First-principles data

At the GGA-PBE level, a sheet of In3AlGa2Se4Te2 (remark: doubtful) shows an ionization energy of 5.31 eV.
According to vdW-DF-cx, the ordered PbSe0.2Te0.8(100) surface (space group C2/m, No. 12) (13.2 Å thick layer) has an ionization energy of 4.74 eV.
At the WC level, a sheet of Hf2Zr2P4ICl3 (remark: doubtful) shows an ionization energy of 5.61 eV.
According to GGA-PBEsol, the (010) surface of GeSi2N4 (space group P21/m) (7.4 Å film) has an ionization energy of 5.87 eV.
At the GGA-PBEsol level, the Si2COS(010) surface (space group Cc, No. 9) (6.2 Å thick layer) shows an ionization energy of 6.47 eV.
According to GGA-PBEsol, the (11-20) surface of MgCdTe2 (space group R3m) (4.6 Å film) has an ionization energy of 5.69 eV.
According to r2SCAN+D3(BJ), the (110) surface of AgGaTe2 (space group I-42d) (11.1 Å film) has an ionization energy of 5.43 eV.
According to WC, the InGaAlP3(11-20) surface (space group P3m1, No. 156) (5.9 Å thick layer) has an ionization energy of 5.44 eV.